Simulation summary

Crystal  System  Functional  Remark  ΔE_mix vs. isostructural 2D GeBiInSe4 and 2D GeBiGaSe4 [meV/atom]
Ge2Bi2InGaSe8  nanosheet  optB88-vdW  doubtful: it includes the strain energy of another functional's geometry  2.581